First-principles data

Calculations on the GaIn2Mg (110) surface (I-4m2) (film 8.8 angstroms in thickness) with optB88-vdW yield a work function Φ of 3.9 eV.
With HSE06, we obtain for a (110) film of PtRhMnMg (≈9 Å thick, Mg → Cd substitution at the outermost Mg sites) a work function Φ of 4.4 eV.
With BLYP, we obtain for the L11 CuAu (10-10) surface (film 12.2 angstroms in thickness) a work function Φ of 4.4 eV.
Calculations on the (110) surface of SnSeTe (C2/m) (11.4 Å film) with r2SCAN yield a work function Φ of 4.8 eV.
Calculations on a (100) film of Au7Pd5 (approximately 13 Å in thickness, {10-12}-oriented in the parent hexagonal frame, silver in place of the outermost gold) with HSE06 yield a work function Φ of 4.9 eV.
Calculations on the PtTa5 (110) surface (C2/m) (film 12.7 angstroms in thickness) with HSE06 yield a work function Φ of 3.7 eV.
With PBEsol, we obtain for the Bi3SbTe6 (010) surface (P21/m) (film 6.5 angstroms in thickness) a work function Φ of 4.2 eV.
With HISS, we obtain for the Al2Pt5Y (100) surface (I4/mmm) (film 10.2 angstroms in thickness) a work function Φ of 4.6 eV.